Crystal	Method	Remark	Result
non-crystalline Se0.28Te0.28Sb0.24S0.2	r2SCAN+rVV10	a learned potential made the glass	vibrational specific heat (harmonic, T = 100 K) 0.199 J/g·K; vibrational specific heat (harmonic, T = 150 K) 0.229 J/g·K; vibrational specific heat (harmonic, T = 200 K) 0.244 J/g·K; vibrational specific heat (harmonic, T = 250 K) 0.251 J/g·K; vibrational specific heat (harmonic, T = 300 K) 0.256 J/g·K; vibrational specific heat (harmonic, T = 400 K) 0.260 J/g·K
non-crystalline Y0.54Hf0.34Ti0.12O1.73	r2SCAN+rVV10	a learned potential made the glass	vibrational specific heat (harmonic, T = 100 K) 0.156 J/g·K; vibrational specific heat (harmonic, T = 150 K) 0.237 J/g·K; vibrational specific heat (harmonic, T = 200 K) 0.298 J/g·K; vibrational specific heat (harmonic, T = 250 K) 0.342 J/g·K; vibrational specific heat (harmonic, T = 300 K) 0.373 J/g·K; vibrational specific heat (harmonic, T = 400 K) 0.412 J/g·K
non-crystalline silicon aluminum lanthanum oxynitride (Si0.59Al0.25La0.16O1.154N0.427)	r2SCAN+rVV10	a learned potential made the glass	vibrational specific heat (harmonic, T = 500 K) 0.746 J/g·K; vibrational specific heat (harmonic, T = 600 K) 0.790 J/g·K
amorphous Si23As18Se41Te18	r2SCAN+rVV10	a learned potential made the glass	vibrational specific heat (harmonic, T = 100 K) 0.206 J/g·K; vibrational specific heat (harmonic, T = 150 K) 0.250 J/g·K; vibrational specific heat (harmonic, T = 200 K) 0.276 J/g·K; vibrational specific heat (harmonic, T = 250 K) 0.293 J/g·K; vibrational specific heat (harmonic, T = 300 K) 0.303 J/g·K; vibrational specific heat (harmonic, T = 400 K) 0.314 J/g·K
amorphous Zn58Sn24Mg18 oxide	r2SCAN+rVV10	a learned potential made the glass	vibrational specific heat (harmonic, T = 100 K) 0.211 J/g·K; vibrational specific heat (harmonic, T = 150 K) 0.310 J/g·K; vibrational specific heat (harmonic, T = 200 K) 0.387 J/g·K; vibrational specific heat (harmonic, T = 250 K) 0.442 J/g·K; vibrational specific heat (harmonic, T = 300 K) 0.482 J/g·K; vibrational specific heat (harmonic, T = 400 K) 0.531 J/g·K
non-crystalline Zn0.54Ge0.26W0.2O1.66	r2SCAN+rVV10	a learned potential made the glass	vibrational specific heat (harmonic, T = 500 K) 0.498 J/g·K; vibrational specific heat (harmonic, T = 600 K) 0.515 J/g·K
amorphous Fe43Co36B21	DFT-r2SCAN	a learned potential made the glass	vibrational specific heat (harmonic, T = 500 K) 0.496 J/g·K; vibrational specific heat (harmonic, T = 600 K) 0.505 J/g·K
non-crystalline Sb0.4Se0.38S0.22	r2SCAN+rVV10	a learned potential made the glass	vibrational specific heat (harmonic, T = 500 K) 0.285 J/g·K; vibrational specific heat (harmonic, T = 600 K) 0.287 J/g·K